Relaxed structures from a DFT study of As on Si's site next to C on O's site in SiO2 (P3221)

They can include metastable forms and reference structures, such as a clean host or a free molecule. Learned potentials proposed many of the starting structures, and made any amorphous part.

A periodic cell (AsCO95Si47, charge -2, net moment 1 μB), relaxed in HSE06:
144
Lattice="-12.2981 4.2602 0 -2.4596 -12.7805 0 7.3788 4.2602 10.8321" pbc="T T T"
Si -8.566 -6.282 0.009
Si -6.038 -2.016 0.03
Si -1.175 -1.947 0.051
Si -8.552 2.262 0.054
O -4.683 -10.479 0.485
O -2.165 -5.998 0.596
O -9.516 -1.725 0.622
O -12.086 -6.069 0.68
O -7.12 -6.08 0.682
O -4.601 -1.819 0.704
O -11.968 2.357 0.698
O -7.105 2.562 0.687
Si -1.327 0.95 0.813
O -2.251 -11.244 0.93
O -9.598 -6.804 1.125
O -11.979 -2.424 1.115
O -4.683 1.704 1.073
O -4.63 -6.739 1.152
O -2.12 -2.637 1.221
O -7.079 -2.525 1.159
O -9.503 1.734 1.237
Si -11.042 -6.56 1.801
Si -6.074 -6.539 1.822
Si -1.159 -6.535 1.751
Si -8.537 -2.268 1.782
Si -3.556 -2.289 1.845
Si -6.081 1.993 1.795
Si -10.974 1.944 1.869
O -1.601 -7.971 2.272
O -11.502 -7.959 2.437
O -9.096 -3.646 2.389
O -1.621 0.542 2.365
O -6.628 0.625 2.447
O -6.548 -7.919 2.498
O -4.122 -3.65 2.508
O -11.443 0.552 2.531
O -10.926 -5.423 2.935
O -1.112 -5.424 2.929
O -6.007 -5.406 2.966
O -8.445 -1.178 2.968
O -3.501 -1.152 2.998
O 1.384 -1.178 3.011
O -5.942 3.082 2.973
As -2.612 -8.784 3.594
Si -7.497 -8.55 3.641
Si -10.003 -4.274 3.571
Si -5.057 -4.293 3.639
Si -0.181 -4.306 3.608
Si -7.513 -0.038 3.618
Si -2.516 0.013 3.563
Si -9.966 4.237 3.634
O -3.559 -7.418 4.234
O -10.889 -3.116 4.238
O -1.102 -3.137 4.227
O -8.457 -7.42 4.262
O -6.003 -3.176 4.304
O -8.451 1.056 4.321
O 1.509 1.129 4.31
O -3.42 1.154 4.267
O -0.533 2.464 4.376
O -1.243 -8.81 4.701
O -9.025 -4.898 4.686
O -6.538 -0.663 4.739
O -1.593 -0.615 4.733
O -8.997 3.569 4.736
O -4.135 -4.933 4.793
O 0.682 -4.93 4.813
O -4.128 3.606 4.813
Si 1.099 2.386 5.283
Si -8.58 -6.272 5.396
Si -3.611 -6.329 5.414
Si 1.274 -6.293 5.42
Si -6.083 -2.038 5.44
Si -1.125 -2.002 5.372
Si -8.526 2.219 5.437
Si -3.608 2.221 5.459
O -7.125 -6.024 6.049
O 0.33 -1.808 6.028
O -9.573 -1.697 6.033
O -2.179 -6.067 6.093
O -4.647 -1.818 6.128
O -7.09 2.496 6.092
O 2.609 2.527 6.078
O -2.315 2.54 6.336
O -4.653 -6.815 6.549
O -2.136 -2.465 6.54
O -4.693 1.65 6.515
O -7.183 6.06 6.504
O 0.294 -6.806 6.587
O -7.139 -2.493 6.561
O 2.767 -2.51 6.607
O 0.286 1.908 6.648
Si -1.153 -6.556 7.237
Si -6.098 -6.516 7.187
Si -8.605 -2.263 7.199
Si -3.57 -2.277 7.234
Si 1.305 -2.258 7.225
Si -6.084 1.982 7.238
Si 3.651 2.059 7.174
Si -1.152 2.031 7.315
O 3.102 -7.889 7.761
O 3.227 0.632 7.838
O -1.695 -7.905 7.921
O -3.977 -3.696 7.879
O 0.786 -3.629 7.888
O -6.631 0.619 7.892
O -1.587 0.595 7.925
O -4.184 4.918 7.861
O -5.959 -5.368 8.306
O -1.086 -5.392 8.361
O 3.8 -5.414 8.371
O -3.496 -1.146 8.385
O 1.348 -1.118 8.363
O -5.971 3.112 8.384
O 3.827 3.098 8.399
O -1.083 3.096 8.535
Si -5.011 -4.267 8.981
Si -0.173 -4.247 9.025
Si -7.567 -0.026 9.036
Si -2.575 0.002 9.044
Si 2.308 0.019 8.994
Si -5.1 4.308 9.039
Si 2.242 -8.47 9.051
Si -0.125 4.249 9.105
O 1.157 -7.274 9.429
O -5.89 -3.036 9.5
O -1.118 -3.09 9.633
O 3.796 -3.146 9.68
O 1.385 1.144 9.685
O -3.514 1.163 9.651
O -6.03 5.438 9.688
O -1.058 5.396 9.743
O 3.226 -0.639 10.147
O -4.104 3.682 10.148
O -4.195 -4.907 10.217
O 0.713 -4.834 10.235
O -6.624 -0.647 10.179
O -1.692 -0.617 10.244
O 0.837 3.649 10.255
C 5.69 3.936 10.461
Si 1.209 -6.301 10.712
Si -6.114 -2.058 10.767
Si 3.754 -2.001 10.816
Si -3.591 2.305 10.795

A periodic cell (AsCO95Si47, charge -3), relaxed in HSE06:
144
Lattice="-12.2981 4.2602 0 -2.4596 -12.7805 0 7.3788 4.2602 10.8321" pbc="T T T"
Si -13.614 -6.321 0.041
Si -11.093 -1.969 0.011
Si -1.187 -1.833 0.091
Si -8.567 2.236 0.08
O -7.197 -5.993 0.623
O -2.226 -6.055 0.671
O -12.146 -6.025 0.696
O -4.65 -1.838 0.693
O -9.641 -1.734 0.681
O -11.959 2.409 0.705
O -7.096 2.494 0.669
O -4.727 -6.736 1.042
O -4.556 1.9 1.04
O -2.248 -11.251 1.122
O -9.655 -6.783 1.061
O -12.084 -2.557 1.136
O -7.159 -2.518 1.06
O -2.14 -2.65 1.181
As -1.588 1.114 1.206
O -9.52 1.703 1.259
Si -6.145 -6.507 1.742
Si -5.979 2.02 1.744
Si -1.243 -6.613 1.829
Si -11.081 -6.526 1.778
Si -3.574 -2.311 1.814
Si -8.566 -2.227 1.776
Si -10.994 1.972 1.884
O -6.662 -7.867 2.402
O -4.119 -3.714 2.43
O -6.455 0.617 2.412
O -1.766 -7.977 2.451
O -11.52 -7.909 2.464
O 0.786 -3.672 2.529
O -9.076 -3.586 2.466
O -1.238 -0.135 2.688
O -10.899 -5.41 2.931
O -6.041 -5.4 2.913
O -8.373 -1.098 2.909
O -1.113 -5.454 2.957
O -3.584 -1.227 3.012
O -5.978 3.097 2.954
O 1.454 -1.201 3.068
O -3.684 -9.815 3.241
Si -2.74 -8.673 3.614
Si -7.496 -8.548 3.592
Si -9.987 -4.275 3.603
Si -5.075 -4.293 3.575
Si -0.206 -4.308 3.618
Si -7.4 0.007 3.569
Si -2.489 -0.185 3.656
Si -9.956 4.257 3.658
O -3.54 -7.352 4.217
O -6.002 -3.13 4.193
O -8.33 1.142 4.23
O -3.384 1.091 4.167
O -8.439 -7.442 4.299
O -10.948 -3.183 4.284
O -1.137 -3.181 4.3
O 1.485 1.149 4.359
O -9.004 -4.916 4.708
O -6.503 -0.647 4.744
O -4.066 3.605 4.703
O -1.622 -9.069 4.794
O -4.201 -4.898 4.783
O 0.729 -4.932 4.772
O -8.954 3.638 4.772
O -1.941 -0.765 5.076
Si -3.511 2.215 5.307
Si -8.509 -6.278 5.413
Si -3.619 -6.284 5.378
Si 1.276 -6.294 5.416
Si -6.049 -2.055 5.393
Si -8.473 2.242 5.4
Si 1.338 2.342 5.438
Si -1.204 -2.107 5.503
O -7.049 -6.047 6.049
O -2.161 -6.011 6.001
O -9.545 -1.752 5.97
O 0.279 -1.776 6.041
O -4.609 -1.907 6.1
O -7.063 2.463 6.123
O -2.149 2.501 6.11
O 2.778 2.612 6.134
O -7.115 -2.558 6.486
O 2.746 -2.535 6.486
O -4.584 1.765 6.465
O -4.589 -6.757 6.589
O 0.278 -6.74 6.592
O 0.339 1.809 6.606
O -7.068 6.088 6.579
O -2.118 -2.691 6.701
Si -6.04 -6.499 7.229
Si -1.185 -6.46 7.198
Si -8.549 -2.221 7.161
Si 1.325 -2.24 7.174
Si -5.973 2.039 7.236
Si -1.118 2.035 7.237
Si -3.577 -2.313 7.276
Si 3.807 2.128 7.283
O -1.713 -7.804 7.902
O 3.152 -7.765 7.876
O 0.765 -3.581 7.856
O -1.614 0.666 7.933
O 3.297 0.709 7.871
O -4.071 4.935 7.947
O -4.054 -3.656 8.004
O -6.412 0.695 8
O -8.374 -0.963 8.133
O -5.989 -5.347 8.345
O -1.208 -5.249 8.258
O -3.51 -1.082 8.324
O 1.45 -1.09 8.295
O -5.94 3.235 8.326
O -1.06 3.159 8.398
O 3.919 3.192 8.462
Si -0.31 -4.108 8.942
Si -7.5 0.036 9.019
Si 2.356 0.05 8.988
Si -2.643 0.081 9.021
Si -5.086 -4.25 9.085
Si -0.139 4.298 9.056
Si -5.098 4.394 9.077
Si 2.248 -8.309 9.165
O 1.054 -7.187 9.405
O -1.219 -2.888 9.491
O -5.997 -3.057 9.61
O 3.854 -3.039 9.573
O -3.594 1.242 9.611
O 1.378 1.154 9.633
O -1.106 5.385 9.743
O -6.001 5.578 9.666
O 0.428 -4.694 10.214
O -6.693 -0.653 10.219
O 3.255 -0.586 10.159
O 0.818 3.652 10.184
O -4.232 -4.921 10.284
O -1.802 -0.5 10.273
O -4.242 3.694 10.266
Si 1.247 -6.056 10.58
C 5.633 4.056 10.602
O 2.77 -5.741 10.733
Si 3.732 -1.994 10.788
Si -1.267 -1.929 10.789
Si 1.311 2.252 10.815
